DFT results

We ran r²SCAN+rVV10 on molybdenum mononitride (MoN) (P6<sub>3</sub>mc, #186) (remark: doubtful: it includes the strain energy of another functional's geometry) and found that its energy relative to the NiAs-type phase is 277.4 meV atom⁻¹.